Calculated properties

[r²SCAN ΔSCF] TiN(001)/a-ZrO2/TiN(001) MIM structure, N atom (bonded to 5 Ti at 2.06 to 2.14 Å; in the electrode's outer plane) in a stack (remark: atoms' shifts narrowly missed their lab check; one small model of the interface; the stack has a lower, rebuilt form): nitrogen 1s photoelectron binding energy E_b below the Fermi level, calibrated to one experimental reference line = 396.64 eV, N 1s CLS vs. mean BE inside the electrode = -0.52 eV
[HSE] monoclinic zirconium dioxide, arsenic-on-oxygen substitution, most favourable atomic arrangement for each defect charge (remark: not checked against measurements): ε(+/-) − E_v = 3.60 eV, pressure coefficient of ε(+1/-1) − E_V = -21 meV/GPa, pressure derivative of the (+1/-1) level depth below the conduction-band minimum = 17 meV/GPa